Task: estimate the r2SCAN+rVV10 with HSE06 band edges result for the bcc chromium(110)/cubic carbon(110) interface, lattice match 3 (remark: this method failed a lab check: a barrier's change between two metals on one substrate).
Answer: barrier height Φ$_{Bn}$ 4.36 eV and barrier height Φ$_{Bp}$ 0.946 eV

Q: What does r2SCAN with HSE06 band edges give for Cd on GaP(110) (remark: this method failed a lab check: a barrier's change between two contacts on one III–V crystal; this method failed a lab check: a barrier's change between two nitrides or other such compounds on Si or Ge)?
A: The barrier height Φ$_{Bn}$ is 1.56 eV and the barrier height Φ$_{Bp}$ is 0.674 eV.

Task: estimate the r2SCAN with HSE06 band edges result for Li on Si(001).
Answer: barrier height Φ$_{Bn}$ -0.00505 eV and barrier height Φ$_{Bp}$ 1.12 eV

Q: What does r2SCAN+rVV10 with HSE06 band edges give for the tetragonal Ti$_{5}$Se$_{4}$(110)/cubic calcium oxide (100) interface (remark: this method failed a lab check: a barrier's change between two metals on one substrate)?
A: The barrier height Φ$_{Bn}$ is 0.952 eV and the barrier height Φ$_{Bp}$ is 4.36 eV.

Q: What does r2SCAN+rVV10 with HSE06 band edges give for the γ′-Cu$_{3}$Al(001)/orthorhombic magnesium silicon nitride (120) interface (remark: this method failed a lab check: a barrier's change between two metals on one substrate)?
A: The barrier height Φ$_{Bn}$ is 3.42 eV and the barrier height Φ$_{Bp}$ is 2.17 eV.

Q: What does r2SCAN+rVV10 with HSE06 band edges give for Pm-3m HfRu(100) on Fm-3m MgO(100) (remark: this method failed a lab check: a barrier's change between two metals on one substrate)?
A: The barrier height Φ$_{Bn}$ is 3.18 eV and the barrier height Φ$_{Bp}$ is 3.51 eV.

Q: What does r2SCAN+rVV10 with HSE06 band edges give for monolayer WSe2 on IrO2(110) (remark: this method failed a lab check: a barrier's change between two contacts, against spectra)?
A: The barrier height Φ$_{Bn}$ is 1.79 eV and the barrier height Φ$_{Bp}$ is -0.0404 eV.

Task: estimate the r2SCAN+rVV10 with HSE06 band edges result for monolayer SnS on graphite (remark: this method failed a lab check: a barrier's change between two contacts, against spectra).
Answer: barrier height Φ$_{Bn}$ 1.79 eV and barrier height Φ$_{Bp}$ 0.349 eV

Task: estimate the r2SCAN+rVV10 with HSE06 band edges result for W(110) on LiF(001) (rock salt structure).
Answer: barrier height Φ$_{Bn}$ 5.76 eV

Q: What does r2SCAN+rVV10 with HSE06 band edges give for the cubic TiRu(110)/tetragonal tin dioxide (110) interface (remark: this method failed a lab check: a barrier's change between two metals on one substrate)?
A: The barrier height Φ$_{Bn}$ is -0.501 eV and the barrier height Φ$_{Bp}$ is 3.35 eV.

Q: What does r2SCAN+rVV10 with HSE06 band edges give for the fcc gold(111)/trigonal Mg$_{4}$Ta$_{2}$O$_{9}$(0001) interface (remark: this method failed a lab check: a barrier's change between two metals on one substrate)?
A: The barrier height Φ$_{Bn}$ is 3.52 eV and the barrier height Φ$_{Bp}$ is 2.36 eV.

Q: What does r2SCAN+rVV10 with HSE06 band edges give for Fm-3m Pt(100) on I-42d MgSiAs2(001) (remark: this method failed a lab check: a barrier's change between two metals on one substrate)?
A: The barrier height Φ$_{Bn}$ is 1.10 eV and the barrier height Φ$_{Bp}$ is 0.659 eV.

Task: estimate the r2SCAN+rVV10 with HSE06 band edges result for the orthorhombic V$_{3}$B$_{4}$(001)/cubic strontium titanate (100) interface (remark: this method failed a lab check: a barrier's change between two metals on one substrate).
Answer: barrier height Φ$_{Bn}$ 0.245 eV and barrier height Φ$_{Bp}$ 3.09 eV

Task: estimate the r2SCAN+rVV10 with HSE06 band edges result for Pm-3m TbZn(110) on Pmc21 AlGaN2(100) [wurtzite (11-20)] (remark: this method failed a lab check: a barrier's change between two metals on one substrate; 4f levels left out).
Answer: barrier height Φ$_{Bn}$ 1.91 eV and barrier height Φ$_{Bp}$ 2.48 eV

Task: estimate the r2SCAN+rVV10 with HSE06 band edges result for the cubic titanium nitride (100)/rhombohedral CaSnF$_{6}$(01-12) interface (remark: this method failed a lab check: a barrier's change between two metals on one substrate).
Answer: barrier height Φ$_{Bn}$ 0.701 eV and barrier height Φ$_{Bp}$ 7.27 eV

Q: What does r2SCAN+rVV10 with HSE06 band edges give for the fcc copper(110)/rhombohedral zinc hexafluorostannate (01-12) interface (remark: this method failed a lab check: a barrier's change between two metals on one substrate)?
A: The barrier height Φ$_{Bn}$ is 0.151 eV and the barrier height Φ$_{Bp}$ is 6.17 eV.

Task: estimate the r2SCAN+rVV10 with HSE06 band edges result for the trigonal discandium carbide (10-10)/cubic calcium oxide (100) interface, lattice match 2 (remark: this method failed a lab check: a barrier's change between two metals on one substrate).
Answer: barrier height Φ$_{Bn}$ 0.934 eV and barrier height Φ$_{Bp}$ 4.38 eV

Q: What does r2SCAN+rVV10 with HSE06 band edges give for monolayer GaTe on Au(111) (remark: this method failed a lab check: a barrier's change between two contacts, against spectra)?
A: The barrier height Φ$_{Bn}$ is 0.644 eV and the barrier height Φ$_{Bp}$ is 1.48 eV.

Q: What does r2SCAN with HSE06 band edges give for the gallium phosphide (001)–tantalum disilicide interface (remark: this method failed a lab check: a barrier's change between two contacts on one III–V crystal; this method failed a lab check: a barrier's change between two nitrides or other such compounds on Si or Ge)?
A: The barrier height Φ$_{Bn}$ is 1.32 eV and the barrier height Φ$_{Bp}$ is 0.911 eV.

Q: What does r2SCAN with hybrid band edges give for a-AlYO$_{3}$ in contact with 4H-SiC (remark: a learned potential made the glass; this method failed a lab check: barrier for electrons)?
A: The conduction band offset (insulator relative to the semiconductor) is 0.701 eV.

Task: estimate the r2SCAN+rVV10 with HSE06 band edges result for the cubic tantalum nitride (100)/hexagonal beryllium oxide (10-10) interface (remark: this method failed a lab check: a barrier's change between two metals on one substrate).
Answer: barrier height Φ$_{Bn}$ 4.37 eV and barrier height Φ$_{Bp}$ 5.23 eV

As measured, Ca on Si has a Schottky barrier for electrons of 0.4 eV (300 K, n-type; average where reported values spread).
Q: What does r2SCAN with HSE06 band edges give for the silicon(111)–calcium interface?
A: The barrier height Φ$_{Bn}$ is 0.485 eV and the barrier height Φ$_{Bp}$ is 0.634 eV.

Task: estimate the r2SCAN+rVV10 with HSE06 band edges result for rhodium(001) bonded to magnesium oxide (001).
Answer: barrier height Φ$_{Bn}$ 3.67 eV

Task: estimate the r2SCAN+rVV10 with HSE06 band edges result for P6/mmm MgB2(10-11) on Fm-3m MgO(100), fit 2 (remark: this method failed a lab check: a barrier's change between two metals on one substrate).
Answer: barrier height Φ$_{Bn}$ 2.23 eV and barrier height Φ$_{Bp}$ 4.46 eV